Task: estimate the r2SCAN+rVV10 result for Cs2LiNbS4 (space group P-1).
Answer: net magnetic moment 0.00 μB per atom

Q: What does r²SCAN give for Ca2AuPb (space group P4/mmm)?
A: The net magnetic moment is 0.00 μB per atom.

Task: estimate the r2SCAN+rVV10 result for HgZnAsO4 (space group C2/m).
Answer: net magnetic moment 0.00 μB per atom

Task: estimate the HSE result for PON (space group Pna21).
Answer: net magnetic moment 0.00 μB per atom

Task: estimate the GGA-PBEsol result for MgNiZn2 (space group Fm-3m).
Answer: net magnetic moment 0.00 μB per atom

Q: What does r2SCAN+rVV10 give for LaPdSn3 (space group I4mm)?
A: The net magnetic moment is 0.00 μB per atom.

Task: estimate the r2SCAN+U+rVV10 result for CsMnCrBr6 (space group F-43m).
Answer: net magnetic moment 0.89 μB per atom

Task: estimate the r2SCAN+rVV10 result for LiCa2LuSe4 (space group Cmmm).
Answer: net magnetic moment 0.00 μB per atom